Task: estimate the r2SCAN+rVV10 result for a wurtzite Al₀.₈₆Sc₀.₁₄N(0001) thin-film capacitor with its top and bottom Cu(111) electrodes shorted together (8 cation planes thick, ordered alloy with zigzag chains of the rarer cation, fcc Cu strained to fit the film, abrupt single-domain model, at the interface that the polarization points away from) (remark: not checked against measurements).
Answer: surface density of contacts between the film's Sc and the electrode's Cu 6.6 per nm², shortest contact distance between film Sc and electrode Cu atoms 2.71 Å and average length of interfacial contacts between Sc atoms of the film and Cu atoms of the electrode 3.01 Å

Task: estimate the DFT (r2SCAN) result for polar orthorhombic (Pca21) Hf₀.₅Zr₀.₅O₂ with Sc on 6.25% of the cation sites and compensating vacancies on 1.56% of the O sites (film orientation (111), biaxial strain -2%, one Hf₁₅Zr₁₅Sc₂O₆₃ SQS, switching path: uniform, via tetragonal) (remark: not checked against measurements).
Answer: energy barrier to polarisation reversal, ΔE_b 35.9 meV per formula unit, ΔE(reversed − initial), same dopant site occupancy 4.4 meV per formula unit and half of the polarisation reversal 2P_s along the c-axis 51.7 μC/cm2

Task: estimate the a collision-limit estimate on ωB97M(2)//PBE0-D3(BJ) result for the gas-phase reaction InMe2(iBu) → InMe2 + iBu (remark: not checked against measurements).
Answer: upper limit of log10 k∞ (k∞ in s⁻¹) at 200 °C -8.7, upper limit of log10 k∞ (k∞ in s⁻¹) at 300 °C -3.7 and upper limit of log10 k∞ (k∞ in s⁻¹) at 400 °C -0.2

Q: What does r2SCAN ΔSCF give for a Ga atom (neighbours O at 1.83, 1.86 and 1.93 Å; H at 1.58 Å; nearest metal Zn at 2.98 Å; 1.58 Å from the defect) at interstitial H (charge -1; as H on metal; nearest metals Ga at 1.6 Å, In at 2.2 Å, Zn at 3.2 Å, Zn at 3.3 Å and Zn at 3.3 Å) in In-Ga-Zn oxide (amorphous, 3:1:2 metal atomic ratio) (remark: not checked against measurements; a learned potential made the glass; usually not the lowest form at this charge; without the cell's charged background, about 0.2 eV higher per unit of positive charge)?
A: The ΔBE(Ga 2p) relative to the Ga mean in the defect-free film is -0.31 eV.

Task: estimate the rev-vdW-DF2 result for an adlayer of Me-amd on Ru/Si-terminated CsCl-type RuSi(110) (0.97 nm² cell, Me-amd: N,N'-dimethylacetamidinate) (remark: not checked against measurements).
Answer: ΔE_f per adsorbate at θ = 1.0 nm⁻² (ref. CH₄(g), NH₃(g), H₂(g)) 3.12 eV, ΔE_f per adsorbate at θ = 2.1 nm⁻² (ref. CH₄(g), NH₃(g), H₂(g)) 3.13 eV, ΔE_f per adsorbate at θ = 3.1 nm⁻² (ref. CH₄(g), NH₃(g), H₂(g)) 3.26 eV and ΔE_f per adsorbate at θ = 4.1 nm⁻² (ref. CH₄(g), NH₃(g), H₂(g)) 3.86 eV

Task: estimate the r2SCAN+rVV10 result for layered hexagonal GaN alloyed with Mg and Si (16.7% and 16.7% of the cation sublattice, respectively), flat layers imposed (0 GPa, Ga₃₂Mg₈Si₈N₄₈ quasirandom supercell, single configuration).
Answer: average effective coordination number of N 3.6 and average bond length of N 1.925 Å

Q: What does HSE06 on r2SCAN geometries give for an O atom (neighbours Ga at 1.88 Å (which has 3 O), Zn at 2.00 Å (4 O), Zn at 2.07 Å (5 O), Zn at 2.16 Å (4 O); 3.02 Å from the defect) at an O vacancy (charge +1; the missing O was bonded to 2 Ga and 1 Zn; nearest metals Ga at 1.7 Å, Ga at 1.8 Å, Zn at 2.6 Å, Zn at 3.2 Å and Ga at 3.3 Å) in In-Ga-Zn oxide (amorphous, 1:3:6 metal atomic ratio) (remark: a learned potential made the glass; this form is never the stable one in HSE06)?
A: The spin-up minus spin-down s-electron count in the atomic PAW sphere is 0.003 electrons and the p component of the local spin magnetization in the PAW sphere is 0.055 electrons.

Q: What does RPBE//rev-vdW-DF2 give for H₂O(ads) on Mo₃Si(110) with Si termination (remark: the same calculation in rev-vdW-DF2 missed its lab check)?
A: The E_ad (negative = bound) is -0.20 eV.

Task: estimate the DFT (LDA) result for polar orthorhombic (Pca21) HfO₂ with Ca on 6.25% of the cation sites and compensating vacancies on 3.12% of the O sites (single-domain (111) epitaxial film at +2% in-plane biaxial strain, single Hf₃₀Ca₂O₆₂ SQS, 1 ∥ long axis, 3 ∥ polarization defined relative to the fluorite phase) (remark: not checked against measurements).
Answer: e33 -0.88 C/m2, e31 -0.72 C/m2, e32 -1.42 C/m2, e15 0.10 C/m2 and e24 0.90 C/m2

Task: estimate the hybrid DFT (HSE06) result for Na_Hf in monoclinic HfO₂ (spin-polarized, total moment 1 μB at charge state 0 and 0 μB at charge state -1, not the lowest-energy structure but a metastable one at charge state -1) (remark: such energies were too low in their lab check).
Answer: E_em for electron capture at q = 0 (vertical, if radiative) 2.41 eV and vertical absorption energy for exciting an electron from the defect at charge -1 to the conduction band 5.59 eV

Task: estimate the r2SCAN ΔSCF on r2SCAN+rVV10 geometries result for an S atom (bonded to 3 O and C) of intact adsorbed MeSO3H on adsorbate-free Cu(111) (adsorbate coverage of 1.14 per nm²) (remark: not checked against measurements).
Answer: core-level S 2p3/2 binding-energy shift (relative to S bonded to 3 O and C in gaseous MeSO3H, after adding the adsorbate-free surface's work function) -1.41 eV, initial-state part of the S 2p3/2 shift (relative to S bonded to 3 O and C in gaseous MeSO3H, after adding the adsorbate-free surface's work function) 0.73 eV and final-state (screening) part of the S 2p3/2 shift (relative to S bonded to 3 O and C in gaseous MeSO3H, after adding the adsorbate-free surface's work function) -2.14 eV

Task: estimate the PBEsol on r2SCAN geometries result for a recoiling Al atom in AlN in P63mc (wurtzite structure, bonded to 4 N, 192-atom cell at 0 K, kicked along [0.91 -0.22 -0.69 -1], 48° from pointing at a bonded neighbour, on a line that passes 0.9 Å from the N atom 4.3 Å ahead, one trajectory after a recoil of 42.8 eV) (remark: not checked against measurements).
Answer: excess potential energy ΔE_pot over the pristine lattice at the trajectory's highest-energy snapshot 30.21 eV

Task: estimate the ωB97X-D3(BJ) result for the transition structure for formation of CoCl(CO)₃ and SiH₂ClCH₂CHCH₂ via gas-phase ligand exchange of Co(CH₂CHCH₂)(CO)₃ with SiH₂Cl₂ (on the triplet potential energy surface).
Answer: unsigned imaginary frequency ν_i 258 cm-1, length of the additional C-Si bond between the two reactants 2.93 Å, Mayer bond order of the extra carbon–silicon bond connecting the two reactant fragments 0.12, q_Hirshfeld (first reactant fragment) 0.14 e and sum of atomic spin populations over the first reactant 1.89

Task: estimate the r2SCAN with half a core hole result for an O atom (of a hydroxyl; neighbours Zn at 2.08 Å (which has 4 O), Ga at 2.13 Å (5 O), In at 2.18 Å (5 O); H at 0.974 Å; 0.97 Å from the defect) at interstitial H (charge +1; as a hydroxyl; nearest metals Zn at 2.5 Å, Ga at 2.5 Å, In at 2.6 Å, In at 3.4 Å and In at 3.4 Å) in InGaZnO₄ (amorphous) (spectrum broadened by 1 eV, photon energies calibrated using the experimental ZnO peak) (remark: not checked against measurements; a learned potential made the glass).
Answer: O K-edge σ_abs at peak 1 of 3 1.09 Mb, O K-edge XAS peak cross-section (peak 2 of 3) 1.24 Mb and σ_peak (O K-edge XAS, peak 3 of 3) 1.13 Mb

Q: What does harmonic transition-state theory on optB88-vdW//rev-vdW-DF2 give for *CH₃CH(CH₃)NCH₂ → *CH₃CH(CH₃)NCH + *H on the Ni/Si-terminated NiSi(111) facet (remark: the same calculation in rev-vdW-DF2 missed its lab check on barriers)?
A: The log10 of the forward rate coefficient in s⁻¹ at 200 °C is 6.2, the log10 of the forward rate coefficient in s⁻¹ at 300 °C is 7.5, the log10 of the forward rate coefficient in s⁻¹ at 400 °C is 8.4, the log10(k_rev/s⁻¹) at 300 °C, per site at unit coverages is 6.8 and the base-10 logarithm of the reactive sticking coefficient at 300 °C is 0.0.

Task: estimate the HSE06 on r2SCAN geometries result for an O atom (neighbours Ga at 1.82 Å (which has 3 O), Ga at 1.91 Å (5 O), Zn at 1.97 Å (5 O); 2.67 Å from the defect) at an O vacancy holding one H (charge 0; as H on metal; the missing O was bonded to 2 Ga and 1 Zn; nearest metals Ga at 1.7 Å, Ga at 1.8 Å, Zn at 2.4 Å, Ga at 2.9 Å and Ga at 3.1 Å) in amorphous GaZnO_x (Ga/Zn = 5/1) (remark: a learned potential made the glass; this form is never the stable one in HSE06).
Answer: spin-up minus spin-down s-electron count in the atomic PAW sphere 0.003 electrons and p component of the local spin magnetization in the PAW sphere 0.058 electrons